Crystal, Symmetry, Functional, K 3p electron count per atom (filled states), "Potassium 3p band centre (filled states only, valence band top at zero) [eV]", Tl 6s electron count per atom (filled states), "Thallium 6s band centre (filled states only, valence band top at zero) [eV]", Tl 6p electron count per atom (filled states), U 6d electron count per atom (filled states)
KTl2UCl8, P2/m, r²SCAN+rVV10, 6.0, -12.20, 1.9, -3.08, 0.7, 2.4